{"compound": "Ti3Ta2Mn3", "space_group": "Immm", "method": "r²SCAN", "Ti 3d PDOS at EF (states/eV/Ti atom)": 0.93, "Ta 5d PDOS at EF (states/eV/Ta atom)": 0.62, "Mn 3d PDOS at EF (states/eV/Mn atom)": 1.00}
{"compound": "Ba5GaBr5", "space_group": "C2/m", "method": "r2SCAN+rVV10", "Ba 5d PDOS at EF (states/eV/Ba atom)": 0.34, "Ga 4s PDOS at EF (states/eV/Ga atom)": 0.004, "Ga 4p PDOS at EF (states/eV/Ga atom)": 0.52, "Br 4p PDOS at EF (states/eV/Br atom)": 0.010}
{"compound": "VNi6Pt", "space_group": "P-6m2", "method": "r²SCAN", "V 3d PDOS at EF (states/eV/V atom)": 1.31, "Ni 3d PDOS at EF (states/eV/Ni atom)": 0.94, "Pt 5d PDOS at EF (states/eV/Pt atom)": 0.91}
{"compound": "MgIr2Sn", "space_group": "Fm-3m", "method": "r²SCAN", "Ir 5d PDOS at EF (states/eV/Ir atom)": 0.62, "Sn 5s PDOS at EF (states/eV/Sn atom)": 0.018, "Sn 5p PDOS at EF (states/eV/Sn atom)": 0.20}
{"compound": "NbV3Mn4", "space_group": "Pmmm", "method": "r²SCAN", "Nb 4d PDOS at EF (states/eV/Nb atom)": 0.67, "V 3d PDOS at EF (states/eV/V atom)": 0.44, "Mn 3d PDOS at EF (states/eV/Mn atom)": 0.43}
{"compound": "La2ScIr4Ge3", "space_group": "P-4m2", "method": "r²SCAN", "La 5d PDOS at EF (states/eV/La atom)": 0.62, "La 4f PDOS at EF (states/eV/La atom)": 0.082, "Sc 3d PDOS at EF (states/eV/Sc atom)": 0.55, "Ir 5d PDOS at EF (states/eV/Ir atom)": 0.35, "Ge 4s PDOS at EF (states/eV/Ge atom)": 0.036, "Ge 4p PDOS at EF (states/eV/Ge atom)": 0.35}
{"compound": "Y8Bi3Sb3", "space_group": "C2", "method": "r2SCAN+rVV10", "Y 4d PDOS at EF (states/eV/Y atom)": 0.71, "Bi 6s PDOS at EF (states/eV/Bi atom)": 0.006, "Bi 6p PDOS at EF (states/eV/Bi atom)": 0.063, "Sb 5s PDOS at EF (states/eV/Sb atom)": 0.006, "Sb 5p PDOS at EF (states/eV/Sb atom)": 0.058}
{"compound": "Mg2IrAl3", "space_group": "R-3m", "method": "r²SCAN", "Ir 5d PDOS at EF (states/eV/Ir atom)": 0.47, "Al 3p PDOS at EF (states/eV/Al atom)": 0.31}